Simulation summary

baddeleyite-type HfO2, Os_Hf center, charge +1, spin 3/2, about C1 symmetry, nucleus: Os with 6 O at 1.89 to 2.05 Å, part of the defect and with the most spin by DFT-HSE06 (remark: transition-metal guests' couplings missed their lab check; much of the isotropic part may be the PAW potential's error; the PAW potential made test molecules' isotropic parts too large; the orbital term is left out, and may be large; the isotropic part lacks core polarization; in a test radical the isotropic part was over 25% off the all-electron value) → smallest-magnitude principal value of the ¹⁸⁹Os hyperfine tensor -294 MHz, principal value of A(¹⁸⁹Os) of intermediate magnitude -306 MHz, principal ¹⁸⁹Os hyperfine coupling constant of largest magnitude -314 MHz